First-principles data

Q: What does PBEsol give for Zr3NbSi2C2 [P3m1]?
A: The K0 is 176 GPa.

Q: What does PET-OMat-S (machine-learned potential) give for Y2CoRh2Ge [C2/m]?
A: The K0 is 130 GPa.

Task: estimate the PBEsol result for KBaHgBi [F-43m].
Answer: K0 24 GPa

Task: estimate the HSE06 result for La3YO [Pm-3m].
Answer: K0 53 GPa

Q: What does MACE-MPA-0 (machine-learned potential) give for CrGeS2 [R-3m] (remark: not the ground state)?
A: The K0 is 42 GPa.

Task: estimate the PBEsol result for Al3Ga5Si4O20 [P1] (remark: doubtful: the cell isn't fully relaxed).
Answer: K0 139 GPa

Q: What does MACE-MPA-0 (machine-learned potential) give for TaRuPtCu [Pmmm]?
A: The K0 is 264 GPa.

Q: What does r2SCAN give for Hg6Se4TeS [Cm]?
A: The K0 is 48 GPa.

Task: estimate the MACE-MPA-0 (machine-learned potential) result for CaMgTl2Br3Cl3 [P1].
Answer: K0 23 GPa

Task: estimate the PBEsol result for ZrGe2O6 [Cm].
Answer: K0 189 GPa

Q: What does HSE06 give for LaYAgZn [F-43m]?
A: The K0 is 56 GPa.

Q: What does PBEsol give for Pb3Ga3Ge2SbO14 [P321]?
A: The K0 is 104 GPa.

Q: What does HSE06 give for AgAuIn2Bi2 [F222] (remark: doubtful: it relaxed to a cell whose proportions differ from the given one's by over 8%)?
A: The K0 is 58 GPa.

Q: What does r2SCAN give for Sc3CoIrSn [I4/mmm] (remark: doubtful: it relaxed to a cell whose proportions differ from the given one's by over 8%)?
A: The K0 is 107 GPa.

Q: What does PBEsol give for Mg2Cd4Se5Te [P3m1]?
A: The K0 is 48 GPa.

Task: estimate the PBEsol result for Zr4PtGe [I422].
Answer: K0 136 GPa